First-principles data

Bi₂GeO₅ in Cmc2₁, wavelength: 355, thickness: 2000, diameter: 80, bias: 5, gap: HSE06, bands: semilocal, shift: -0.45
functional: AMSET (on r²SCAN's bands)
remark: with an input set by hand
mobility of electrons in the photodiode: 14.8 cm²/(V s)
mobility of holes in the photodiode: 2.2 cm²/(V s)

(013)-oriented NbVB₂ surface in Amm2
functional: r2SCAN
surface energy: 3.61 J/m²

L12 MnNi3 in Pm-3m
functional: r2SCAN
magnetic moment: 1.39 μB per atom
expt.: saturation moment per atom 1.02 μB (atomically ordered)

XeF₂ in I4/mmm
functional: HSE06
calculated band gap: 4.25 eV

BiNOF₆ in Pa3̄
functional: r²SCAN+rVV10
formation energy: -1.59 eV per atom

Fe₂Ga in P6₂22
functional: r2SCAN
formation energy: -0.09 eV per atom

(201̄)-oriented Cu₄B₄TeSe₇ surface in P1
functional: r2SCAN
remark: may be polar
surface energy: 0.37 J/m²

Ra₄Ba₄PtHf₇O₂₄ in P4̄3m
functional: HSE06
calculated band gap: 3.58 eV